Simulation summary

the ionization of aqueous C7H6O3 to C7H5O3⁻ and H⁺ (ligand, in any protonation state: salicylate) was studied in PBE0-D3(BJ)/SMD//B3LYP-D4 with 12 explicit outer waters (remark: the method's mean absolute error on like measurements is 1.6 log units), where its pKa (25 °C) equals 1.9.

a single Cu adatom on Co(0001) with Mo in a quarter of its top layer was studied in RPBE (remark: the added element's arrangement is assumed), where its shortest distance to an Co atom at the most stable adsorption site equals 2.43 angstrom, its adsorption height at the most stable site, measured from the clean surface's topmost atom equals 1.87 angstrom, its Bader charge at the preferred adsorption site equals 0.02 e and its absolute value of the Hirshfeld-projected spin moment on the adatom, most stable site equals 0.07 μ_B.

Within r2SCAN+rVV10, the reaction Si-H + H2O → Si-OH + H2 of one molecule with one Si-H bond in hydrogenated amorphous silicon nitride (a-SiN:H, 20 at.% H, Si44N62H26 supercell) (at one 1.48 Å bond picked as typical, with the attacked Si bonded to H at 1.48, N at 1.74, N at 1.75 and N at 1.78 Å, and the leaving H to 1 Si, at the transition state) (remark: the glass is a bond-switching model) is found to have a Bader charge on Si at the site of attack of 3.06 e, a net Bader charge on the departing H of -0.51 e, a Bader charge on the O atom of the molecule of -1.32 e and a net Bader charge on the transferring H of 0.43 e.

layered hexagonal (held flat) GaN with B on 4.17% of the cation sites (clamped to the wurtzite phase's (0001) plane at 0% biaxial strain, one quasi-random Ga46B2N48 cell) was studied in r2SCAN+rVV10, where its volume per cation equals 22.13 Å^3, its ratio of lattice constants c/a equals 1.634 and its mean in-plane stress (tensile positive) equals -15.9 GPa.

Within r2SCAN+rVV10, an S atom (bonded to 2 C) of intact adsorbed thiophene on clean (0001)-oriented α-Al2O3 surface (θ = 0.73 nm⁻²) is found to have a length of the shortest sulfur–carbon bond of 1.70 angstrom, a S-C bond length (max) of 1.71 angstrom and a vertical distance above the highest heavy atom of the adsorbate-free surface of 3.0 angstrom.

Within r2SCAN+rVV10, a pseudomorphic Cu overlayer on Pt(111) (remark: this method missed its lab check on wetting; the slab's magnetism may be an artefact) is found to have a differential formation energy per atom of monolayer 1, unstrained bulk metal reference (wetting if negative) of -0.09 eV, an incremental formation energy per atom of layer 2 vs. unstrained bulk metal of 0.05 eV, an incremental formation energy per atom of layer 3 vs. unstrained bulk metal of 0.15 eV, a Δγ = (E_ML/sub − E_sub − N E_bulk)/A of -0.22 J m⁻², a binding energy per atom of the first monolayer relative to free atoms (positive = bound) of 4.23 eV and an energy change per atom on swapping the first monolayer with the substrate's outermost layer of -0.40 eV.

Within B2GP-PLYP-D3(BJ)//ωB97X-D3(BJ), dissociative ionization of gas-phase WF3Cl3 by electron impact to give WF3Cl2⁺ + Cl + 2e⁻ (remark: not checked against measurements) is found to have a thermochemical reaction threshold ΔE(0 K) of 11.39 eV.

Within ωB97X-D3(BJ), gaseous SiPh(OMe)⁻ (doublet, anion of: methoxo(phenyl)silicon) is found to have a ZPE correction of 3.584 eV.

Within r²SCAN, calcium- and silicon-codoped wurtzite AlN, with 16.7% and 16.7% of cation sites occupied, respectively (fully relaxed Al32Ca8Si8N48 supercell, one special quasi-random structure) (remark: not checked against measurements) is found to have a unit-cell dimension a of 3.185 angstrom and a c of 5.087 angstrom.

Substitutional Mo on the Al site (Mo_Al) in Al7BN8 in #8 (ordered compound, not a random alloy, Wyckoff site 4b, 4 × N at d_avg = 1.90 Å) was studied in G₀W₀@r2SCAN + r2SCAN relaxation energies (remark: less sure for a partly filled d or f shell; an unsure finite-size correction; the host's gap may be too narrow; not converged with the cell's size; not checked against measurements), where its charge-state transition level (3+/2+) referenced to the VBM equals 1.91 eV.

Cu hopping between interstitial positions in ditantalum carbide in #164 was studied in r²SCAN (remark: not checked against measurements), where its migration barrier within the (001) plane equals 3.20 eV, its upper-bound activation energy for migration in three dimensions equals 4.53 eV and its highest saddle-point energy along the Cu diffusion path relative to bulk Cu equals 7.49 eV.

Within PBEsol on rescaled r2SCAN geometries, a free-standing 1.06 nm diameter [0001] nanowire of tungsten monocarbide in #187 (longitudinal transport at 300 K, one 24-atom W12C12 unit per period) (remark: not checked against measurements; functionals differ widely on its moments) is found to have a ballistic quantum conductance at ΔE_F = -0.2 eV of 10.3 G₀, a ballistic quantum conductance at ΔE_F = -0.1 eV of 8.51 G₀, a ballistic quantum conductance at ΔE_F = +0.1 eV of 9.99 G₀ and a ballistic quantum conductance at ΔE_F = +0.2 eV of 9.85 G₀.

Within GGA-PBEsol, oxygen-deficient antipolar Pbca Hf0.5Zr0.5O2 with cation fractions of 12.5% La and 6.25% Ti compensated by vacancies at 3.12% of the oxygen positions (fully relaxed Hf13Zr13La4Ti2O62 supercell, one special quasi-random structure) (remark: not checked against measurements) is found to have a total energy relative to the ferroelectric orthorhombic phase (Pca21) of -13.8 meV per formula unit.

Within CCSD(T)//ωB97X-D3(BJ), the gas-phase dissociation SiMe3(OEt) → SiMe2(OEt) + CH3 (remark: not checked against measurements) is found to have an energy required to break the bond at T = 0 K of 3.99 eV.

Within DD-PBE0 on HSE06 geometries, C on O's site in monoclinic ZrO2 in P21/c (charge +2, spin 1, on the O site with 3 Zr at a mean 2.09 Å, about C1 symmetry, nucleus: Zr with 6 O at 2.09 to 2.26 Å and 1 C at 2.37 Å, 2.37 Å from the atom with the most spin) (remark: this charge is never the stable one; the ground state is unsure) is found to have a ⁹¹Zr nuclear quadrupole coupling constant (NQCC) of -35.9 MHz and a site spin magnetisation (Voronoi-cell integration) of 0.082 electrons.

The etch step (*O)3Si(OH) + HF(g) → (*O)3SiF + H2O(g) (HF replacing OH, with a neighbouring group of the surface as the proton's relay) on amorphous SiO2 surface with an OH density of 4.1 nm⁻² (site with one Si atom initially bonded to four O atoms (1.59, 1.61, 1.64, 1.65 Å), 1.45 nm² surface cell) was studied in HSE06-D3(BJ)//r2SCAN+rVV10 (remark: r2SCAN+rVV10 missed its lab check on barriers; one patch of a glass that a learned potential made; one site of one small amorphous model; the surface is metastable, as it has a lower form), where its E(TS) − E(adsorbed state) equals 0.86 eV, its transition state energy with respect to the separated reactants equals 0.12 eV and its reverse barrier from an intermediate equals 0.49 eV.

An In atom (neighbours O at 2.06, 2.10, 2.11, 2.12 and 2.17 Å; nearest metal Zn at 3.05 Å; 4.15 Å from the defect) at an O vacancy holding two H (charge +1; as two H on metals; the missing O was bonded to 3 In and 1 Zn; nearest metals In at 2.2 Å, In at 2.2 Å, In at 2.5 Å, Zn at 2.6 Å and In at 3.3 Å) in amorphous indium zinc oxide with an atomic In:Zn ratio of 2:1 was studied in HSE06 on r2SCAN geometries (remark: a learned potential made the glass; the structure isn't a minimum in HSE06; this method's Ga and In couplings were 30 to 70% too small in two measured radicals; the isotropic part lacks core polarization; this form is never the stable one in HSE06), where its isotropic hyperfine parameter a for In-115 equals -53.1 MHz, its principal value of A(¹¹⁵In) with the smallest magnitude equals -50.5 MHz, its ¹¹⁵In hyperfine interaction along the principal axis of second-strongest coupling equals -54.1 MHz and its principal value of A(¹¹⁵In) with the largest magnitude equals -54.6 MHz.

Within r2SCAN+rVV10, the removal of one surface atom as AlF3(g) on bare NiAl(110) following fluorine adsorption, 8.7 × 10¹⁴ cm⁻² F added (simulation cell with a 0.92 nm² cross-section parallel to the surface) (remark: not checked against measurements; a rebuilt layer, which a real surface needn't reach; an upper bound) is found to have an E_rem, lowest value among the sites found, any ligands sourced from the surface of 4.21 eV.

Interstitial Zn (Zn_i) in tungsten mononitride in #221 was studied in r²SCAN, where its Bader charge on Zn equals 1.22 e, its Zn site moment, m(Zn) equals 0.0 μ_B, its defect relaxation volume equals 7.8 Å^3 and its nearest Zn–N separation equals 2.08 angstrom.

Within ωB97M(2)//PBE0-D3(BJ), the gas-phase reaction BiH2(iBu) → BiH + isobutane (remark: not checked against measurements; the products need a change of spin) is found to have a one-step enthalpic barrier at 298 K of 144.2 kJ/mol.

A surface Ir atom (bonded to 9 Ir, and to F of the adsorbate; 1.3 Å below the adsorbate-free surface's top heavy atom) beside reacted HF (split into F (on Ir) and H (on O)) on Ir(111)-(2×2) with 0.25 ML of O in fcc sites (θ = 0.98 nm⁻²) was studied in RPBE ΔSCF on r2SCAN+rVV10 geometries (remark: its lab check passed, but had no case like this; other products may be lower), where its Ir 4f7/2 binding energy (referenced to the Fermi level, calibrated to one measured line) equals 60.71 eV and its binding energy offset of the iridium 4f7/2 photoemission peak from the substrate's own peak equals -0.10 eV.

Within ωB97M-V//r2SCAN+rVV10, the reaction Zr* + 4 F* + 3 HCl(g) → ZrFCl3(g) + 3 HF(g) at the added Zr atom (originally bonded to 6 F) on β-ZrF4(100) plus one ZrF4 formula unit (simulation cell with a 1.54 nm² cross-section parallel to the surface) (remark: r2SCAN+rVV10 missed its lab check on which materials etch) is found to have an overall energy of reaction per atom etched of 2.70 eV.

Within RPBE on rescaled PBEsol geometries, the step along [1-10] on the (110) surface of ruthenium monoaluminide in #221 (non-reconstructed, one atomic layer in height) (remark: not checked against measurements; not converged with the slab's thickness or the k-mesh; not resolved from the numerical error) is found to have an A in the step energy per length β(w) = β_0 + A/w² (w = terrace width) of 297 meV Å.

Within r²SCAN, substitutional Os on the Si site (Os_Si) in beta-trisilicon tetranitride (total magnetic moment 1 μB for q = -1 and 0 μB for q = -2, metastable configuration at q = -2) (remark: one charge is never the lowest (negative U); a lower electronic state was found; such barriers missed their lab check, and real ones can be far lower) is found to have a classical electron capture barrier at charge -1 from the configuration coordinate diagram of 0.03 eV and a non-radiative electron-capture barrier by Marcus theory, starting from charge state -1 of 0.02 eV.